{"compound": "reaction Co(EtCp)2* + H* → Co(EtCp)* + EtCpH* on Co(0001)", "system": "EtCpH: 1-ethylcyclopentadiene", "method": "rev-vdW-DF2", "remark": "this method puts whole depositions too far uphill", "reaction energy (each species adsorbed separately) [eV]": -0.71}